## MnZn3Te4 (P-42m, no. 111)
HSE06 hybrid DFT results
average volume per atom: 29.9 Å³/atom